DFT results

- Nb-doped WS$_2$ (10^19.5 cm⁻³) grown at 700 °C with an anion share of 0.8: VASP (PBEsol) (remark: an upper limit) log₁₀ of the concentration of compensating charges in cm⁻³ 12
- Sr-doped Cu$_2$O (10^15 cm⁻³) grown at 690 °C with an anion share of 0.8: HSE06 defect energies in mass-action equilibrium log₁₀ of the concentration of compensating charges in cm⁻³ 12.1
- germanium (dopant: gallium, concentration: 10^19.1 atoms/cm³, growth temperature: 900 °C): VASP (PBEsol with hybrid band edges) (remark: an upper limit) log₁₀ of the concentration of compensating charges in cm⁻³ 12
- diamond (C), doped with 10^19.3 cm⁻³ B, grown at 1700 °C: VASP (PBEsol with hybrid band edges) (remark: an upper limit) log₁₀ of the concentration of compensating charges in cm⁻³ 12
- Nb-doped WSe$_2$ (10^18.3 cm⁻³) grown at 480 °C with an anion share of 0.7: VASP (PBEsol with hybrid band edges) (remark: an upper limit) log₁₀ of the concentration of compensating charges in cm⁻³ 12
- SnS, doped with 10^18.35 cm⁻³ Na, grown at 250 °C with anion share 1 and 10^−2 bar of hydrogen, annealed at 250 °C: HSE (33% exact exchange) defect energies in mass action (remark: hydrogen from H2 or its compound with the anion, whichever gives it the lower chemical potential; an upper limit) log₁₀ of the concentration of compensating charges in cm⁻³ 12
- Zn-doped GaAs (10^18.4 cm⁻³) grown at 400 °C with an anion share of 0.6: VASP (PBEsol) (remark: an upper limit) log₁₀ of the concentration of compensating charges in cm⁻³ 12